Relaxed structures from a DFT study of these cases:
- HfCl4 adsorbed on a full inhibitor layer of aniline (bound by aniline + OH* → C6H6N* + H2O; 4.9 per nm²) on hydroxylated wurtzite ZnO(0001), with 5.6 bridging OH per nm²
- the reaction HfCl4 → HfCl3* + Cl* at a full inhibitor layer of aniline (bound by aniline + OH* → C6H6N* + H2O; 4.9 per nm²) on hydroxylated wurtzite ZnO(0001), with 5.6 bridging OH per nm²
- the reaction O-H* + HfCl4 → O-HfCl3* + HCl at a full inhibitor layer of aniline (bound by aniline + OH* → C6H6N* + H2O; 4.9 per nm²) on hydroxylated wurtzite ZnO(0001), with 5.6 bridging OH per nm²
- the reaction [C6H6N]* + HfCl4 → Cl* + [C6H6N]HfCl3 at a full inhibitor layer of aniline (bound by aniline + OH* → C6H6N* + H2O; 4.9 per nm²) on hydroxylated wurtzite ZnO(0001), with 5.6 bridging OH per nm²
- HfCl4 adsorbed on a full inhibitor layer of aniline (bound by aniline + OH* → C6H6N* + H2O; 4.9 per nm²), less one molecule per cell, on hydroxylated wurtzite ZnO(0001), with 5.6 bridging OH per nm²
- the reaction HfCl4 → HfCl3* + Cl* at a full inhibitor layer of aniline (bound by aniline + OH* → C6H6N* + H2O; 4.9 per nm²), less one molecule per cell, on hydroxylated wurtzite ZnO(0001), with 5.6 bridging OH per nm²
- the reaction [C6H6N]* + HfCl4 → Cl* + [C6H6N]HfCl3 at a full inhibitor layer of aniline (bound by aniline + OH* → C6H6N* + H2O; 4.9 per nm²), less one molecule per cell, on hydroxylated wurtzite ZnO(0001), with 5.6 bridging OH per nm²
- the reaction O-H* + HfCl4 → O-HfCl3* + HCl at a full inhibitor layer of aniline (bound by aniline + OH* → C6H6N* + H2O; 4.9 per nm²), less one molecule per cell, on hydroxylated wurtzite ZnO(0001), with 5.6 bridging OH per nm²

They can include metastable forms and reference structures, such as a clean host or a free molecule. Learned potentials proposed many of the starting structures, and made any amorphous part.

A slab (C36Cl4H46HfN6O66Zn64), relaxed in r2SCAN+rVV10 with the first 72 atoms held:
223
Lattice="12.9027 0 0 -6.4513 11.174 0 0 0 32.5" pbc="T T F"
H -0.041 1.796 6
H 6.411 1.796 6
H -1.653 4.59 6
H 4.798 4.59 6
H -3.266 7.383 6
H 3.185 7.383 6
H -4.879 10.177 6
H 1.572 10.177 6
O -0.044 1.796 6.964
O 3.194 1.811 6.997
O 6.407 1.796 6.964
O 9.645 1.811 6.997
O -1.657 4.589 6.964
O 1.581 4.605 6.997
O 4.794 4.589 6.964
O 8.033 4.605 6.997
O -3.27 7.383 6.964
O -0.032 7.398 6.997
O 3.182 7.383 6.964
O 6.42 7.398 6.997
O -4.883 10.176 6.964
O -1.644 10.192 6.997
O 1.569 10.176 6.964
O 4.807 10.192 6.997
Zn 4.696 0.817 7.592
Zn 11.148 0.817 7.592
Zn 1.662 0.919 7.625
Zn 8.113 0.919 7.625
Zn 3.084 3.61 7.592
Zn 9.535 3.61 7.592
Zn 0.049 3.712 7.625
Zn 6.5 3.712 7.625
Zn 1.471 6.404 7.592
Zn 7.922 6.404 7.592
Zn -1.564 6.506 7.625
Zn 4.887 6.506 7.625
Zn -0.142 9.197 7.592
Zn 6.309 9.197 7.592
Zn -3.177 9.299 7.625
Zn 3.275 9.299 7.625
O 1.54 0.836 9.559
O 7.991 0.836 9.559
O 4.808 0.884 9.586
O 11.26 0.884 9.586
O -0.073 3.629 9.559
O 6.379 3.629 9.559
O 3.196 3.677 9.586
O 9.647 3.677 9.586
O -1.686 6.423 9.559
O 4.766 6.423 9.559
O 1.583 6.471 9.586
O 8.034 6.471 9.586
O -3.298 9.216 9.559
O 3.153 9.216 9.559
O -0.03 9.264 9.586
O 6.421 9.264 9.586
Zn 3.163 1.796 10.166
Zn 9.615 1.796 10.166
Zn 1.551 4.59 10.166
Zn 8.002 4.59 10.166
Zn -0.062 7.383 10.166
Zn 6.389 7.383 10.166
Zn -1.675 10.177 10.166
Zn 4.776 10.177 10.166
Zn -0.034 1.787 10.272
Zn 6.417 1.787 10.272
Zn -1.647 4.58 10.272
Zn 4.804 4.58 10.272
Zn -3.26 7.374 10.272
Zn 3.191 7.374 10.272
Zn -4.873 10.168 10.272
Zn 1.578 10.168 10.272
O 9.557 1.811 12.093
O 1.492 4.612 12.148
O -0.037 7.349 12.141
O 6.344 7.412 12.148
O 4.834 10.214 12.135
O -0.018 1.813 12.225
O 3.181 1.789 12.167
O 6.402 1.802 12.218
O 4.779 4.524 12.211
O -1.678 4.569 12.215
O 7.953 4.606 12.163
O -3.28 7.363 12.227
O 3.258 7.384 12.196
O 1.591 10.085 12.193
O -4.857 10.187 12.232
O -1.659 10.151 12.213
Zn 8.02 0.8 12.741
Zn 11.187 0.915 12.707
Zn 4.788 0.87 12.817
Zn 9.575 3.649 12.768
Zn 3.095 3.671 12.788
Zn -1.631 6.438 12.822
Zn 1.619 6.476 12.789
Zn 7.939 6.475 12.782
Zn -0.028 9.18 12.824
Zn 3.265 9.25 12.824
Zn 1.589 0.878 12.891
Zn -0.065 3.667 12.918
Zn 6.397 3.653 12.918
Zn 4.815 6.38 12.868
Zn -3.286 9.216 12.875
Zn 6.406 9.255 12.859
O 7.986 0.619 14.637
O 11.014 1.092 14.618
O 9.504 3.641 14.717
O 2.915 3.731 14.731
O 1.815 6.64 14.719
O 7.827 6.579 14.746
O 4.867 0.844 14.842
O 4.823 6.168 14.802
O -1.596 6.454 14.773
O -0.031 9.107 14.828
O 3.414 9.324 14.758
O 6.46 9.315 14.829
O 1.624 0.939 14.865
O 6.406 3.625 14.917
O -0.165 3.662 14.895
O -3.258 9.153 14.89
Zn -1.623 10.119 15.14
Zn 4.895 10.459 15.348
Zn -0.158 1.734 15.38
Zn 9.383 1.817 15.424
Zn 7.999 4.715 15.373
Zn 1.431 4.779 15.448
Zn -3.308 7.245 15.385
Zn 1.671 10.016 15.434
Zn 6.578 1.712 15.451
Zn 3.228 1.877 15.461
Zn 4.63 4.351 15.517
Zn -1.865 4.617 15.479
Zn 0.072 7.248 15.471
Zn 6.225 7.425 15.495
Zn 3.436 7.472 15.451
Zn -4.846 10.226 15.593
O 9.442 5.593 16.579
O 12.151 0.432 16.79
N 7.945 1.778 17.004
N 4.205 2.8 16.99
N 0.601 5.869 16.964
N 4.818 7.885 16.958
H -0.513 3.413 17.095
H 8.194 7.975 17.129
H 5.047 8.871 17.079
H 8.126 0.796 17.231
H 5.137 2.426 17.167
H -0.549 10.632 17.15
H -0.011 0.045 17.291
N 1.909 9.676 17.313
H 1.613 3.295 17.448
H 6.875 4.226 17.389
H 9.532 5.567 17.539
H 1.276 6.435 17.48
N -4.587 10.573 17.484
H 3.442 5.673 17.62
H 2.807 9.332 17.633
H 1.985 0.342 17.842
C -0.958 4.145 17.757
C -0.376 5.419 17.873
C -0.322 10.157 18.109
C 7.719 2.427 18.232
C 3.53 2.703 18.226
C -4.658 8.271 18.177
C 2.16 2.975 18.332
C 7.147 3.705 18.306
C 4.59 7.387 18.259
C 0.978 9.65 18.315
H 10.515 2.735 18.509
C 3.826 6.234 18.473
C -4.605 9.642 18.486
C -1.971 3.729 18.624
C -0.822 6.248 18.911
H 8.181 6.258 18.88
H -2.257 10.56 18.911
H -0.386 7.234 19.026
C -1.274 10.158 19.115
C 8.233 7.301 19.161
H 5.687 8.956 19.236
H 5.246 2.003 19.321
H 8.391 0.763 19.42
C 7.975 1.765 19.446
C 4.197 2.268 19.38
C 5.066 8.078 19.38
C 1.494 2.863 19.547
C 6.816 4.283 19.526
H 6.321 5.246 19.544
H 0.438 3.095 19.598
C -2.413 4.569 19.632
C 1.272 9.16 19.606
C -1.808 5.82 19.783
C 3.527 5.805 19.76
H 2.266 8.766 19.804
H 2.919 4.921 19.9
C -4.579 9.982 19.856
Cl 11.504 0.471 19.967
H -4.538 11.031 20.134
H 9.696 4.254 20.298
C -0.969 9.661 20.378
C 8.271 7.65 20.506
C 3.532 2.156 20.591
H -2.13 6.488 20.572
C 0.316 9.175 20.61
C 7.653 2.349 20.663
C 2.179 2.465 20.691
C 7.073 3.614 20.715
C 4.771 7.644 20.663
C -4.587 9.001 20.837
C 3.993 6.509 20.865
H -1.72 9.656 21.158
H 8.254 6.885 21.273
H 4.083 1.817 21.461
H 5.166 8.195 21.511
H 7.828 1.794 21.578
H 1.663 2.388 21.641
H 0.579 8.786 21.588
H 6.795 4.059 21.663
H 3.752 6.173 21.866
H -4.555 9.301 21.878
Hf 11.167 0.681 22.225
Cl 10.94 2.904 22.781
Cl 2.836 10.677 22.844
Cl 6.535 11.021 23.366

A slab (C36H46N6O66Zn64), relaxed in r2SCAN+rVV10 with the first 72 atoms held:
218
Lattice="12.9027 0 0 -6.4513 11.174 0 0 0 30" pbc="T T F"
H -0.041 1.796 6
H 6.411 1.796 6
H -1.653 4.59 6
H 4.798 4.59 6
H -3.266 7.383 6
H 3.185 7.383 6
H -4.879 10.177 6
H 1.572 10.177 6
O -0.044 1.796 6.964
O 3.194 1.811 6.997
O 6.407 1.796 6.964
O 9.645 1.811 6.997
O -1.657 4.589 6.964
O 1.581 4.605 6.997
O 4.794 4.589 6.964
O 8.033 4.605 6.997
O -3.27 7.383 6.964
O -0.032 7.398 6.997
O 3.182 7.383 6.964
O 6.42 7.398 6.997
O -4.883 10.176 6.964
O -1.644 10.192 6.997
O 1.569 10.176 6.964
O 4.807 10.192 6.997
Zn 4.696 0.817 7.592
Zn 11.148 0.817 7.592
Zn 1.662 0.919 7.625
Zn 8.113 0.919 7.625
Zn 3.084 3.61 7.592
Zn 9.535 3.61 7.592
Zn 0.049 3.712 7.625
Zn 6.5 3.712 7.625
Zn 1.471 6.404 7.592
Zn 7.922 6.404 7.592
Zn -1.564 6.506 7.625
Zn 4.887 6.506 7.625
Zn -0.142 9.197 7.592
Zn 6.309 9.197 7.592
Zn -3.177 9.299 7.625
Zn 3.275 9.299 7.625
O 1.54 0.836 9.559
O 7.991 0.836 9.559
O 4.808 0.884 9.586
O 11.26 0.884 9.586
O -0.073 3.629 9.559
O 6.379 3.629 9.559
O 3.196 3.677 9.586
O 9.647 3.677 9.586
O -1.686 6.423 9.559
O 4.766 6.423 9.559
O 1.583 6.471 9.586
O 8.034 6.471 9.586
O -3.298 9.216 9.559
O 3.153 9.216 9.559
O -0.03 9.264 9.586
O 6.421 9.264 9.586
Zn 3.163 1.796 10.166
Zn 9.615 1.796 10.166
Zn 1.551 4.59 10.166
Zn 8.002 4.59 10.166
Zn -0.062 7.383 10.166
Zn 6.389 7.383 10.166
Zn -1.675 10.177 10.166
Zn 4.776 10.177 10.166
Zn -0.034 1.787 10.272
Zn 6.417 1.787 10.272
Zn -1.647 4.58 10.272
Zn 4.804 4.58 10.272
Zn -3.26 7.374 10.272
Zn 3.191 7.374 10.272
Zn -4.873 10.168 10.272
Zn 1.578 10.168 10.272
O 9.587 1.765 12.109
O 6.356 7.402 12.142
O -0.022 1.822 12.243
O 3.202 1.817 12.159
O 6.414 1.787 12.212
O 4.785 4.528 12.208
O -1.664 4.562 12.224
O 1.483 4.636 12.157
O 7.959 4.582 12.153
O -3.284 7.342 12.206
O -0.042 7.401 12.156
O 3.25 7.391 12.197
O 1.549 10.056 12.205
O -4.854 10.201 12.209
O -1.671 10.155 12.176
O 4.826 10.214 12.155
Zn 8.015 0.772 12.732
Zn 9.578 3.624 12.724
Zn 4.793 0.842 12.827
Zn 1.618 0.884 12.849
Zn 11.211 0.906 12.776
Zn 3.092 3.693 12.784
Zn 4.81 6.388 12.839
Zn -1.623 6.455 12.792
Zn 1.598 6.51 12.802
Zn 7.951 6.456 12.762
Zn 3.236 9.257 12.833
Zn 6.43 9.252 12.821
Zn 6.395 3.633 12.904
Zn -0.049 3.674 12.942
Zn -3.271 9.215 12.853
Zn -0.098 9.22 12.939
O 8.014 0.575 14.632
O 11.122 1.042 14.748
O 9.534 3.559 14.674
O 2.908 3.806 14.73
O -1.585 6.45 14.744
O 7.837 6.487 14.728
O 1.773 6.704 14.739
O 4.877 0.861 14.807
O 1.705 0.982 14.812
O 4.817 6.195 14.775
O -3.34 9.065 14.781
O 3.392 9.329 14.775
O 6.524 9.287 14.787
O 6.416 3.602 14.892
O -0.146 3.665 14.965
O -0.189 9.196 14.959
Zn 8.037 4.637 15.345
Zn -3.328 7.216 15.34
Zn 4.963 10.366 15.29
Zn -0.03 1.73 15.385
Zn 6.58 1.671 15.417
Zn 9.402 1.751 15.408
Zn 3.309 1.956 15.378
Zn -1.861 4.612 15.358
Zn 6.281 7.401 15.425
Zn 3.454 7.485 15.445
Zn 4.662 4.395 15.495
Zn 1.426 4.846 15.48
Zn 0.021 7.308 15.505
Zn 1.598 9.989 15.486
Zn -1.841 10.173 15.523
Zn -4.797 10.291 15.587
O 9.528 5.494 16.531
O 12.767 0.094 16.674
N 4.3 2.879 16.944
N 4.952 7.88 16.927
N 7.964 1.755 16.978
N 0.661 5.98 17.025
N -3.2 10.584 17.001
H 5.246 2.524 17.082
H 5.226 8.855 17.059
H -0.917 3.814 17.2
H 3.214 0.371 17.337
H 8.099 0.782 17.26
H 6.991 4.248 17.256
H -2.368 8.06 17.321
N 2.042 9.535 17.309
H 1.405 6.588 17.369
H 3.006 9.245 17.43
H 1.712 3.336 17.518
H 9.514 5.447 17.493
H 12.706 0.188 17.63
H 3.5 5.755 17.687
H -0.463 10.332 17.731
C -0.903 4.429 18.1
C -3.014 8.421 18.123
C -3.446 9.753 18.105
C 7.887 2.509 18.165
C 3.677 2.76 18.201
C 7.401 3.822 18.171
C -0.058 5.544 18.154
C 4.868 7.334 18.225
C 2.308 3.008 18.369
C 4.051 6.232 18.497
C 1.413 9.624 18.526
C 0.08 10.061 18.635
H 10.594 3.17 19.124
H 6.228 8.755 19.092
H 5.463 2.105 19.215
C -1.646 4.026 19.204
H -2.898 6.581 19.216
C -3.273 7.597 19.209
C -4.127 10.235 19.236
H 2.015 0.102 19.258
C 4.405 2.323 19.32
C 7.324 4.568 19.34
H 6.933 5.579 19.304
C 5.56 7.923 19.292
H 8.59 0.919 19.438
C 8.251 1.951 19.401
C 0.059 6.21 19.384
H 0.711 7.075 19.461
C 1.703 2.86 19.611
H 0.649 3.081 19.717
H 3.107 8.945 19.679
C 2.081 9.295 19.727
C 3.895 5.764 19.796
C -0.548 10.159 19.868
H -1.577 10.494 19.912
H 3.235 4.928 19.985
C -3.94 8.086 20.324
C -4.353 9.416 20.332
C -1.522 4.698 20.414
C -0.649 5.781 20.496
C 3.794 2.167 20.554
C 8.15 2.687 20.573
C 7.702 4.005 20.552
C 5.401 7.454 20.588
C 2.44 2.443 20.715
C 4.562 6.377 20.851
C 1.445 9.397 20.954
C 0.124 9.831 21.042
H -4.119 7.442 21.177
H -4.857 9.825 21.201
H -2.097 4.379 21.274
H 4.39 1.824 21.393
H -0.533 6.322 21.429
H 5.942 7.937 21.394
H 8.422 2.217 21.512
H 7.62 4.578 21.468
H 1.962 2.331 21.68
H 4.428 6.014 21.862
H 1.992 9.127 21.851
H -0.375 9.906 22

A slab (C36Cl3H45HfN6O66Zn64), relaxed in r2SCAN+rVV10 with the first 72 atoms held:
221
Lattice="12.9027 0 0 -6.4513 11.174 0 0 0 32.5" pbc="T T F"
H -0.041 1.796 6
H 6.411 1.796 6
H -1.653 4.59 6
H 4.798 4.59 6
H -3.266 7.383 6
H 3.185 7.383 6
H -4.879 10.177 6
H 1.572 10.177 6
O -0.044 1.796 6.964
O 3.194 1.811 6.997
O 6.407 1.796 6.964
O 9.645 1.811 6.997
O -1.657 4.589 6.964
O 1.581 4.605 6.997
O 4.794 4.589 6.964
O 8.033 4.605 6.997
O -3.27 7.383 6.964
O -0.032 7.398 6.997
O 3.182 7.383 6.964
O 6.42 7.398 6.997
O -4.883 10.176 6.964
O -1.644 10.192 6.997
O 1.569 10.176 6.964
O 4.807 10.192 6.997
Zn 4.696 0.817 7.592
Zn 11.148 0.817 7.592
Zn 1.662 0.919 7.625
Zn 8.113 0.919 7.625
Zn 3.084 3.61 7.592
Zn 9.535 3.61 7.592
Zn 0.049 3.712 7.625
Zn 6.5 3.712 7.625
Zn 1.471 6.404 7.592
Zn 7.922 6.404 7.592
Zn -1.564 6.506 7.625
Zn 4.887 6.506 7.625
Zn -0.142 9.197 7.592
Zn 6.309 9.197 7.592
Zn -3.177 9.299 7.625
Zn 3.275 9.299 7.625
O 1.54 0.836 9.559
O 7.991 0.836 9.559
O 4.808 0.884 9.586
O 11.26 0.884 9.586
O -0.073 3.629 9.559
O 6.379 3.629 9.559
O 3.196 3.677 9.586
O 9.647 3.677 9.586
O -1.686 6.423 9.559
O 4.766 6.423 9.559
O 1.583 6.471 9.586
O 8.034 6.471 9.586
O -3.298 9.216 9.559
O 3.153 9.216 9.559
O -0.03 9.264 9.586
O 6.421 9.264 9.586
Zn 3.163 1.796 10.166
Zn 9.615 1.796 10.166
Zn 1.551 4.59 10.166
Zn 8.002 4.59 10.166
Zn -0.062 7.383 10.166
Zn 6.389 7.383 10.166
Zn -1.675 10.177 10.166
Zn 4.776 10.177 10.166
Zn -0.034 1.787 10.272
Zn 6.417 1.787 10.272
Zn -1.647 4.58 10.272
Zn 4.804 4.58 10.272
Zn -3.26 7.374 10.272
Zn 3.191 7.374 10.272
Zn -4.873 10.168 10.272
Zn 1.578 10.168 10.272
O 9.599 1.777 12.108
O 7.992 4.606 12.142
O 6.391 7.42 12.134
O -0.03 1.805 12.235
O 3.201 1.766 12.153
O 6.402 1.772 12.21
O 4.811 4.545 12.229
O -1.649 4.599 12.218
O 1.527 4.627 12.208
O -3.273 7.317 12.203
O -0.06 7.395 12.169
O 3.18 7.398 12.198
O 1.528 10.095 12.196
O -4.863 10.203 12.206
O -1.671 10.159 12.168
O 4.806 10.193 12.172
Zn 3.133 3.619 12.718
Zn 9.607 3.641 12.726
Zn 4.805 6.466 12.734
Zn 8.027 0.798 12.771
Zn 11.203 0.898 12.788
Zn 6.471 3.614 12.832
Zn 7.971 6.465 12.826
Zn -3.27 9.198 12.82
Zn 3.183 9.269 12.824
Zn 6.441 9.261 12.837
Zn 4.798 0.823 12.878
Zn 1.602 0.872 12.878
Zn -0.078 3.654 12.882
Zn -1.633 6.471 12.899
Zn 1.55 6.535 12.857
Zn -0.098 9.227 12.936
O 8.036 0.667 14.663
O 9.588 3.582 14.653
O 3.108 3.666 14.735
O 4.742 6.351 14.668
O -3.362 9.029 14.716
O 1.639 0.991 14.83
O 11.13 0.965 14.77
O 6.461 3.62 14.84
O 7.797 6.47 14.78
O 3.243 9.297 14.77
O 6.479 9.309 14.815
O 4.87 0.845 14.859
O -0.079 3.673 14.907
O -1.589 6.442 14.852
O 1.669 6.581 14.871
O -0.145 9.222 14.921
Zn 4.794 4.499 15.001
Zn 1.52 4.702 15.067
Zn 4.863 10.284 15.16
Zn -1.812 4.565 15.448
Zn 8.073 4.61 15.413
Zn 6.232 7.412 15.442
Zn -0.097 1.707 15.473
Zn 6.541 1.689 15.476
Zn 3.266 1.823 15.542
Zn 9.437 1.816 15.483
Zn -3.368 7.217 15.481
Zn 3.341 7.49 15.507
Zn -1.832 10.081 15.491
Zn 1.538 10.088 15.553
Zn -4.778 10.32 15.62
Zn -0.079 7.367 15.727
O 9.507 5.389 16.587
H 7.654 8.583 16.838
N 4.846 7.913 16.928
O 0.099 0.072 16.958
N 7.878 1.959 16.957
N -3.182 10.255 16.999
H 5.15 8.879 17.072
H 8.149 1.023 17.269
H 6.223 4.061 17.313
N 3.862 2.2 17.361
Cl -1.502 2.611 17.445
H 1.356 3.138 17.416
N 2.089 10.043 17.409
H 9.419 5.468 17.546
H 3.184 5.911 17.505
H 4.826 1.988 17.602
N 0.381 7.331 17.589
C -4.509 8.287 17.58
H 3.02 9.67 17.553
H -2.957 11.034 17.613
H -1.385 5.39 17.654
H 1.061 8.048 17.82
C -3.395 9.104 17.799
H -0.387 10.949 17.785
C 7.709 2.724 18.127
C 6.806 3.792 18.193
C 4.574 7.402 18.217
H 7.171 6.664 18.268
C 1.769 2.845 18.384
C 3.672 6.345 18.379
C 3.154 2.501 18.46
C 8.057 7.256 18.457
Hf 0.14 0.935 18.628
C -1.018 5.662 18.633
C 1.476 10.271 18.623
C -0.052 6.678 18.705
C 0.172 10.785 18.706
C -2.576 8.787 18.886
H -1.673 9.35 19.052
H 9.1 1.554 19.267
C 8.396 2.376 19.298
H 5.847 8.788 19.262
C 6.56 4.444 19.398
H 5.825 5.236 19.434
C 5.14 7.971 19.364
H 0.04 3.548 19.478
C 1.05 3.16 19.563
H -2.306 4.288 19.649
C 3.33 5.892 19.643
C 8.824 7.029 19.581
H 2.59 5.114 19.742
H 4.808 2.343 19.836
C 3.741 2.512 19.758
C -1.536 5.046 19.761
C -2.94 7.806 19.784
H 3.118 9.558 19.809
C 2.131 10.002 19.84
Cl -4.781 10.876 19.911
C -0.418 11.053 19.934
H 5.01 0.234 19.965
C 0.417 6.999 20.002
Cl 11.277 0.492 20.119
H 1.165 7.774 20.109
H 8.556 6.247 20.279
C 8.149 3.025 20.495
C 7.218 4.059 20.558
C 4.806 7.504 20.629
H -2.31 7.627 20.645
C 1.624 3.028 20.81
C 3.895 6.464 20.777
C 2.995 2.73 20.887
C -1.067 5.38 21.029
C -0.075 6.359 21.125
C 1.545 10.29 21.059
C 0.262 10.826 21.124
H 8.677 2.704 21.386
H 7.002 4.559 21.495
H 5.256 7.971 21.497
H 1.036 3.219 21.698
H 3.612 6.113 21.761
H 3.484 2.693 21.855
H -1.464 4.895 21.912
H 2.095 10.078 21.97
H 0.314 6.641 22.098
H -0.207 11.041 22.076

A slab (C36Cl4H46HfN6O66Zn64), relaxed in r2SCAN+rVV10 with the first 72 atoms held:
223
Lattice="12.9027 0 0 -6.4513 11.174 0 0 0 32.5" pbc="T T F"
H -0.041 1.796 6
H 6.411 1.796 6
H -1.653 4.59 6
H 4.798 4.59 6
H -3.266 7.383 6
H 3.185 7.383 6
H -4.879 10.177 6
H 1.572 10.177 6
O -0.044 1.796 6.964
O 3.194 1.811 6.997
O 6.407 1.796 6.964
O 9.645 1.811 6.997
O -1.657 4.589 6.964
O 1.581 4.605 6.997
O 4.794 4.589 6.964
O 8.033 4.605 6.997
O -3.27 7.383 6.964
O -0.032 7.398 6.997
O 3.182 7.383 6.964
O 6.42 7.398 6.997
O -4.883 10.176 6.964
O -1.644 10.192 6.997
O 1.569 10.176 6.964
O 4.807 10.192 6.997
Zn 4.696 0.817 7.592
Zn 11.148 0.817 7.592
Zn 1.662 0.919 7.625
Zn 8.113 0.919 7.625
Zn 3.084 3.61 7.592
Zn 9.535 3.61 7.592
Zn 0.049 3.712 7.625
Zn 6.5 3.712 7.625
Zn 1.471 6.404 7.592
Zn 7.922 6.404 7.592
Zn -1.564 6.506 7.625
Zn 4.887 6.506 7.625
Zn -0.142 9.197 7.592
Zn 6.309 9.197 7.592
Zn -3.177 9.299 7.625
Zn 3.275 9.299 7.625
O 1.54 0.836 9.559
O 7.991 0.836 9.559
O 4.808 0.884 9.586
O 11.26 0.884 9.586
O -0.073 3.629 9.559
O 6.379 3.629 9.559
O 3.196 3.677 9.586
O 9.647 3.677 9.586
O -1.686 6.423 9.559
O 4.766 6.423 9.559
O 1.583 6.471 9.586
O 8.034 6.471 9.586
O -3.298 9.216 9.559
O 3.153 9.216 9.559
O -0.03 9.264 9.586
O 6.421 9.264 9.586
Zn 3.163 1.796 10.166
Zn 9.615 1.796 10.166
Zn 1.551 4.59 10.166
Zn 8.002 4.59 10.166
Zn -0.062 7.383 10.166
Zn 6.389 7.383 10.166
Zn -1.675 10.177 10.166
Zn 4.776 10.177 10.166
Zn -0.034 1.787 10.272
Zn 6.417 1.787 10.272
Zn -1.647 4.58 10.272
Zn 4.804 4.58 10.272
Zn -3.26 7.374 10.272
Zn 3.191 7.374 10.272
Zn -4.873 10.168 10.272
Zn 1.578 10.168 10.272
O 9.572 1.807 12.132
O 1.554 4.613 12.148
O -0.037 7.329 12.136
O 6.395 7.417 12.125
O 4.791 10.204 12.145
O 3.173 1.786 12.155
O 6.434 1.779 12.223
O 4.797 4.491 12.234
O -1.703 4.619 12.221
O 8.014 4.602 12.172
O -3.245 7.359 12.248
O 3.217 7.373 12.186
O 1.561 10.128 12.181
O -4.894 10.16 12.231
O -1.733 10.184 12.177
O -0.03 1.819 12.253
Zn 11.174 0.891 12.75
Zn 4.83 6.414 12.722
Zn -0.086 9.2 12.709
Zn 1.61 0.841 12.839
Zn 8.038 0.801 12.844
Zn 4.792 0.89 12.809
Zn 3.095 3.628 12.823
Zn -0.064 3.748 12.815
Zn 1.592 6.473 12.846
Zn 7.974 6.471 12.805
Zn 3.199 9.239 12.794
Zn 6.474 3.629 12.863
Zn 9.613 3.637 12.861
Zn -1.604 6.463 12.946
Zn -3.312 9.206 12.886
Zn 6.366 9.245 12.856
O 4.858 6.261 14.64
O -0.173 9.195 14.637
O 11.151 1.009 14.731
O 3.232 9.237 14.722
O 8.027 0.608 14.759
O 1.586 0.889 14.829
O 4.841 0.919 14.81
O 3.038 3.628 14.831
O 9.583 3.573 14.824
O -0.122 3.748 14.778
O 1.773 6.531 14.782
O 7.856 6.573 14.761
O 6.324 9.299 14.821
O 6.485 3.632 14.887
O -1.506 6.501 14.917
O -3.345 9.185 14.917
Zn -0.063 1.852 14.956
Zn 4.75 4.42 15.062
Zn -1.71 10.198 15.08
Zn 4.734 10.321 15.336
Zn 8.072 4.702 15.437
Zn -3.28 7.271 15.434
Zn 3.422 7.398 15.399
Zn 1.519 9.939 15.416
Zn 6.514 1.712 15.52
Zn 1.489 4.675 15.517
Zn 6.241 7.402 15.521
Zn 3.17 1.769 15.639
Zn 9.416 1.753 15.595
Zn -1.808 4.636 15.625
Zn 0.161 7.399 15.59
Zn -4.968 10.183 15.604
O 9.423 5.646 16.628
N 4.77 7.756 16.927
H -0.628 3.045 17.043
N 1.132 8.644 16.954
N 7.712 1.799 17.103
H 4.927 8.744 17.124
H -1.476 9.267 17.081
N 0.77 5.357 17.188
H 8.024 7.88 17.151
H 7.957 0.841 17.346
H 2.03 8.298 17.292
N 3.814 1.826 17.432
H 6.533 4.196 17.442
H 3.522 5.424 17.365
Cl 3.937 11.046 17.422
N -5.137 10.482 17.479
H 4.764 1.512 17.599
C -1.081 3.831 17.641
H 9.514 5.584 17.587
H 1.287 2.537 17.694
H 1.309 6.063 17.677
H 1.318 0.256 17.839
C -0.318 5.003 17.92
C -0.923 9.457 18.005
C 0.431 9.107 18.086
H 10.198 2.553 18.245
C 4.463 7.186 18.184
C 8.009 8.196 18.195
C 7.441 2.448 18.322
C 3.763 5.979 18.274
C 10.709 3.492 18.433
C 6.834 3.709 18.37
C -5.029 9.571 18.48
C 3.167 2.049 18.614
C 1.803 2.399 18.642
H 8.196 6.201 18.941
C -0.766 5.814 18.995
H -2.663 10.178 19.022
C -1.618 9.914 19.116
H -0.2 6.705 19.244
C 8.126 7.251 19.196
H 5.337 8.785 19.329
C 1.056 9.196 19.337
H 11.171 0.267 19.437
C 10.276 4.321 19.444
C 4.77 7.861 19.373
H 2.101 8.91 19.428
H 8.196 0.833 19.527
C 7.747 1.822 19.541
H 2.777 4.562 19.54
C 3.34 5.484 19.502
C 6.544 4.319 19.584
H 6.062 5.287 19.593
C -1.882 5.48 19.726
C 1.135 2.628 19.837
H 0.089 2.913 19.821
C -5.032 9.939 19.848
H 4.883 1.686 19.866
C 3.828 1.937 19.857
H 9.412 4.061 20.039
H -5.122 10.989 20.108
O 11.287 0.467 20.378
C -0.986 9.998 20.35
H -2.189 6.128 20.539
C 8.132 7.631 20.534
C 0.349 9.622 20.454
C 4.359 7.358 20.599
C 3.63 6.175 20.673
C 7.451 2.432 20.752
C 6.853 3.688 20.783
C -4.895 8.984 20.842
C 3.155 2.159 21.044
C 1.804 2.51 21.053
H -1.538 10.341 21.216
H 8.222 6.887 21.316
H 0.855 9.666 21.411
H 4.609 7.903 21.503
H 3.294 5.787 21.626
H 7.68 1.913 21.676
H 6.61 4.163 21.726
H -4.886 9.304 21.876
H 3.696 2.071 21.98
H 1.292 2.711 21.985
Hf 11.191 0.83 22.2
Cl 11.077 3.12 22.59
Cl 2.822 10.988 23.045
Cl -6.34 11.133 23.35
